| formula | method | remark | work of separation to the crystal's plain, relaxed faces [J/m²] | work of cleaving the perfect crystal on the boundary's planes [J/m²] |
|---|---|---|---|---|
| the Σ29 (423)[11-2] symmetric tilt grain boundary in rock-salt TiN | DFT (r2SCAN) | not checked against measurements | 3.68 | 6.18 |